Q: What does r2SCAN+D3(BJ) give for tetragonal RbMg4Bi3 (space group P4/mmm, #123)?
A: The me* is 0.37 m0.

Task: estimate the LDA result for SiH4 (space group C2/c) (at 2 GPa).
Answer: me* 0.68 m0

Q: What does PBEsol give for an atomically thin sheet of ordered PbS0.5Se0.5 (remark: doubtful)?
A: The me* is 0.13 m0.

Q: What does LDA give for Cu2Ga2S3Te (space group C2)?
A: The me* is 0.12 m0.

Task: estimate the PBEsol result for monoclinic ordered BeSiP0.5As1.5 (space group C2, #5).
Answer: me* 0.35 m0

Q: What does r2SCAN give for monoclinic CsAlSe2 (space group C2/c, #15) (remark: doubtful: two programs disagree under PBEsol)?
A: The me* is 0.29 m0.

Task: estimate the r2SCAN+rVV10 result for cubic ordered Sr0.75Ca0.25O (space group Pm-3m, #221).
Answer: me* 0.52 m0

Task: estimate the AM05 result for Ba3MgTa2O9 (space group P-3m1) (at 9 GPa).
Answer: me* 0.64 m0

Q: What does PBEsol give for rhombohedral ordered Hg0.2Cd0.8S0.2Se0.8 (space group R3m, #160) (on the lattice of HgZn4SSe4) (remark: doubtful: the gap is so narrow that the bands may be inverted)?
A: The me* is 0.04 m0.

Task: estimate the HSE06+D3(BJ) result for triclinic C12H12N2Te2 (space group P-1, #2) (-1.2% uniaxial strain along [001]).
Answer: me* 1.27 m0

Q: What does r2SCAN give for orthorhombic BaPbSn2O6 (space group Amm2, #38)?
A: The me* is 0.28 m0.

Task: estimate the HSE06 result for aluminium nitride.
Answer: me* 0.30 m0